Simulation summary

crystal, case, method, ⁷⁵As NQCC [MHz], quadrupolar asymmetry parameter η_Q, Voronoi atomic spin population ρ [electrons], PAW-sphere s spin population of the atom [electrons], local p-channel spin population (PAW-sphere projection) [electrons]
GaAs, "Feᵢ defect, charge +2, spin 2, about C3v symmetry, nucleus: As with 4 Ga at 2.43 to 2.46 Å, 4.7 Å from the atom with the most spin, mean of 3 alike", HSE06, 19.8, 0.41, 0.007, 0.001, 0.004